crystal  symmetry  case  functional  remark  result
clean NiSi(010) surface (indexed in Pnma with b as the shortest axis)  -  surface Ni atom (bonded to 5 Si, and to Cl of the adsorbate; level with the adsorbate-free surface's top heavy atom) beside reacted SnCl4 (split into Cl2Sn (on Ni and Si) and 2 × Cl (on Si)), areal coverage of 0.89 per square nanometer  r²SCAN+rVV10  the thin slab distorts; the surface is metastable, as it has a lower form; other products may be lower  shortest bond length Ni-Si 2.31 Å; longest bond length Ni-Si 2.57 Å; bond length Ni-Cl (to the adsorbate) 2.54 Å
CuAu-ordered Ga<sub>0.5</sub>Al<sub>0.5</sub>As  -  Na<sub>Al</sub>, chemically ordered alloy  r²SCAN with HSE06 band edges  a further charge may be stable  highest stable charge 0.00 e; lowest stable charge -2 e
aqueous H<sub>2</sub>O<sub>2</sub> oxidation of the Ge–H bond in the SiGe model cluster Ge(SiH<sub>3</sub>)<sub>2</sub>(OH)–H  -  one-step oxidation pathway at c<sub>etchant</sub> = 1 M, model with 3 additional explicit H₂O  LC-ωPBE-D3(BJ)/SMD//B3LYP-D4  this method missed its lab check  Gibbs energy of the reactant complex relative to the separated reactants (25 °C) 21.0 kJ/mol; Gibbs energy of the transition state relative to the separated reactants (Ge-O forms, H-O forms, Ge-H breaks, O-O breaks and 3 H transfers, 25 °C) 178.2 kJ/mol; Gibbs energy of the product complex relative to the separated reactants (25 °C) -363.2 kJ/mol
free pair of neutral technetium and osmium atoms  -  lowest state found, referenced to the free atoms  scalar-relativistic ωB97M-V  not checked against measurements; lacks spin-orbit coupling, which matters here  interaction energy (1.8 Å apart) -0.617 eV; interaction energy (2 Å apart) -1.685 eV
hydroxylated m-ZrO<sub>2</sub>(-111) with 4.5 bridging OH/nm²  -  tricarbonyl(trimethylenemethane)ruthenium adsorbed on a full inhibitor layer of bis(dimethylamino)dimethylsilane (bound by SiMe2(NMe2)2 + H* → SiC4H12N* + C2H7N; 2.3 per nm²), less one molecule per cell,, cell footprint 1.33 nm², gas pressure set to 10 Pa  transition-state theory on rev-vdW-DF2//r²SCAN+rVV10  not checked against measurements; with estimated vibrations  log10 of the equilibrium fractional coverage by the intact molecule, ignoring reactions (250 °C) -5.8
wurtzite AlN with Gd on 8.33% of the cation sites  -  (0001) film at -1% biaxial strain, one quasi-random Al44Gd4N48 cell, lowest unconstrained path found for polarization reversal in 48 formula units  r²SCAN+rVV10  4f levels left out  volume per cation site (at the transition state) 22.10 Å³; c/a ratio (at the transition state) 1.654; calculated band gap (at the transition state) 3.70 eV
alpha-quartz SiO2  P3221  vacancy of Si next to interstitial H, charge -2, spin 1/2, about C1 symmetry, nucleus: O with 2 Si at 1.60 to 1.81 Å, part of the defect, 2.49 Å from the atom with the most spin  DD-PBE0 on HSE06 geometries  -  isotropic ¹⁷O hyperfine coupling a -18.5 MHz; axial ¹⁷O hyperfine coupling b (A∥ = a + 2b) -4.36 MHz; quadrupole coupling eQVzz/h of ¹⁷O -6.70 MHz; net spin on the atom (in its Voronoi cell) 0.022 electrons
HfO<sub>2</sub>(001) (monoclinic, clean surface)  -  ordered monolayer of the phosphonic acid C11H25O4P (R-PO(OH)2 → RPO3H* + H*, R = 11-hydroxyundecyl, H* on a surface anion), 1-molecule cell, 3.79 molecules/nm²  BEEF-vdW on rev-vdW-DF2 geometries  this kind of calculation missed its lab check; such changes were mostly too negative; includes a rearrangement of the surface  change in work function on coating (the step in the vacuum level, with no band bending) -1.45 eV
t-phase ZrO<sub>2</sub> (P42/nmc) with 18.8% Nd (cation-site basis) and 4.69% compensating O vacancies (O-site basis)  -  cell and ions relaxed to zero stress, single Zr<sub>26</sub>Nd<sub>6</sub>O<sub>61</sub> SQS cell  DFT (LDA)  not checked against measurements; the tetragonal cell is distorted, and is tetragonal only on average; nearer to cubic than to tetragonal  shortest edge of the pseudocubic cell 5.124 Å; middle edge of the pseudocubic cell 5.131 Å; longest edge of the pseudocubic cell 5.134 Å
polar orthorhombic Pca2₁ HfO<sub>2</sub> with Al on an Hf site paired with a vacant O site at the 180° domain wall on (010)  -  wall: locally Pbca with tetragonal pattern reversed and polar layers in register, charge: +1, defect positions: (0, 0, 0) and (-0.25, -0.25, -0.25) in nonpolar parent cell, site: O (CN 3), wall area per complex: 53 Å², wall motion: O crosses cation plane  HSE06 on r²SCAN+rVV10 geometries  not checked against measurements; the defect partly reverses its neighbours; the defect changes its form as the wall passes; a layer can be half reversed, so the wall's places are only nominal; uncorrected for its images' field, which can attract the wall  barrier for the wall to step through the defect (easier direction) 0.862 eV; barrier for the wall to step through the defect (harder direction) 0.971 eV; highest overall climb for the wall to pass the defect (easier direction) 1.127 eV; highest overall climb for the wall to pass the defect (harder direction) 1.366 eV
gaseous SnCl3(NHtBu)  -  name: (tert-butylamido)trichlorotin  binary-encounter-Bethe (BEB) theory on Hartree-Fock orbitals with an ωB97M-V threshold  not checked against measurements  total electron-impact ionization cross section at 70 eV 24.1 Å²; total electron-impact ionization cross section at 100 eV 23.4 Å²; total electron-impact ionization cross section at 200 eV 18.4 Å²; total electron-impact ionization cross section at 500 eV 10.7 Å²; total electron-impact ionization cross section at 1000 eV 6.44 Å²
H-covered Si(001)-(2×1) with unrebonded SB step edges, apart from the reacting sites  -  reaction SiH3CH3(g) → SiH2CH3* + H* (dissociative adsorption) at two neighbouring atoms of a step's edge (bare Si and bare Si), 4.73 nm² supercell  r²SCAN+rVV10  -  length of the new Si-Si bond in the product 2.35 Å; length of the new H-Si bond in the product 1.50 Å